Computed values

HfIrPd (Cmcm, orthorhombic) by DFT-r2SCAN => θ<sub>D</sub>^el 256.9 K
Br<sub>3</sub>Cs<sub>2</sub>Tl (Immm, orthorhombic) by DFT-r2SCAN => θ<sub>D</sub>^el 107.0 K
KLuS<sub>2</sub> (R-3m, rhombohedral) by DFT-r2SCAN => θ<sub>D</sub>^el 302.5 K
Au<sub>2</sub>Ba<sub>4</sub>PSb (P2/m, monoclinic), constrained to the Ba<sub>4</sub>Au<sub>2</sub>AsP lattice by DFT-r2SCAN => θ<sub>D</sub>^el 153.5 K
Ir<sub>3</sub>V (I4/mmm, tetragonal) by DFT-r2SCAN => θ<sub>D</sub>^el 457.2 K
Cd<sub>2</sub>CoC<sub>10</sub>N<sub>4</sub>O<sub>8</sub>H<sub>14</sub>Cl<sub>4</sub> (P-1, triclinic) by DFT-r2SCAN => θ<sub>D</sub>^el 269.0 K
Al<sub>4</sub>CuNiRh<sub>2</sub> (Amm2, orthorhombic), constrained to the Co<sub>2</sub>NiCuAl<sub>4</sub> lattice by DFT-PBEsol => θ<sub>D</sub>^el 532.5 K
Cs<sub>3</sub>I<sub>4</sub>K (Cmmm, orthorhombic) by DFT-PBEsol => θ<sub>D</sub>^el 100.2 K
InN<sub>2</sub>Zr (P4/mmm, tetragonal), constrained to the YZrN<sub>2</sub> lattice by DFT-r2SCAN => θ<sub>D</sub>^el 442.3 K
Bi2SbS4 (Imma) by DFT-PBEsol => θ<sub>D</sub>^el 176.5 K
PRbZn (P-6m2, hexagonal) by BEEF-vdW => θ<sub>D</sub>^el 276.4 K
HfNi<sub>3</sub>P<sub>4</sub>PdTi<sub>2</sub> (Pm, monoclinic), constrained to the HfTi<sub>2</sub>PdNi<sub>3</sub>As<sub>4</sub> lattice by DFT-PBEsol => θ<sub>D</sub>^el 417.9 K
WC (Fm-3m) by PET-MAD-S 1.6 (machine-learned potential) => θ<sub>D</sub>^el 432.6 K; vs experimental value: WC (P-6m2): Debye temperature 621 K (calorimetric, per gram-atom basis, average or preferred value, low-temperature heat capacity)
AsBiPbS<sub>5</sub> (P-1, triclinic) by DFT-PBEsol => θ<sub>D</sub>^el 199.2 K
Ni2CuSn (Pmmn) by PET-OMat-S (machine-learned potential) => θ<sub>D</sub>^el 315.2 K
CoIr<sub>2</sub>W (Ama2, orthorhombic) by DFT-r2SCAN => θ<sub>D</sub>^el 423.5 K
PdPt<sub>2</sub>Se<sub>5</sub>Te (Cm, monoclinic) by DFT-r2SCAN (remark: doubtful: it relaxed to a cell whose proportions differ from the given one's by over 8%) => θ<sub>D</sub>^el 197.3 K
Cd<sub>2</sub>CsH<sub>3</sub>O<sub>10</sub>S<sub>2</sub> (C2/m, monoclinic) by DFT-r2SCAN => θ<sub>D</sub>^el 303.1 K
FeK<sub>2</sub>Se<sub>2</sub> (Ibam, orthorhombic) by DFT-r2SCAN => θ<sub>D</sub>^el 198.9 K
Al<sub>4</sub>As<sub>4</sub>InP (Imm2, orthorhombic) by MACE-MPA-0 (machine-learned potential) => θ<sub>D</sub>^el 340.5 K
Li7Al (P-1) by DFT-r2SCAN => θ<sub>D</sub>^el 435.0 K
MoN<sub>2</sub>W (P-6m2, hexagonal) by DFT-PBEsol => θ<sub>D</sub>^el 570.5 K
SnSiGe2 (Pmm2) by MACE-MPA-0 (machine-learned potential) => θ<sub>D</sub>^el 269.4 K
F<sub>6</sub>MnSn (P-1, triclinic) by DFT-r2SCAN => θ<sub>D</sub>^el 294.6 K